Calculations on Zn substituting for Bi (ZnBi) in bismuth copper oxide (Bi2CuO4) (P4/ncc) (1 in 8) with PBEsol (remark: not the ground state; doubtful: the moment doesn't fit the electron count, so bands are partly filled on this k-mesh) yield an average DOS within approximately ±0.4 eV of the Fermi level of 0.234 states/eV per atom, a spin polarization near E_F of 2.93 %, a total spin magnetic moment of the cell of 1.269 Bohr magnetons and a maximum spin magnetic moment on a single atom of 0.508 Bohr magnetons.
With HSE06, we obtain for a neutral missing In atom (VIn) in Zr5In3 intermetallic (P63/mcm) (32-atom cell) an average DOS within approximately ±0.4 eV of the Fermi level of 0.743 states/eV per atom.
Calculations on Ga2Al3O8 (C2/m) with HISS yield an average DOS within approximately ±0.4 eV of the Fermi level of 0.288 states/eV per atom.
Calculations on Y4Cu3Zn intermetallic (P4/mmm) with HISS yield an average DOS within approximately ±0.4 eV of the Fermi level of 0.515 states/eV per atom.